{"compound": "MoAl₅", "space_group": "No. 182", "system": "Sb dopant on a Mo site, 1/8 substitution", "method": "PBEsol", "electronic density of states near the Fermi level (within about 0.4 eV) [states/eV per atom]": 0.325}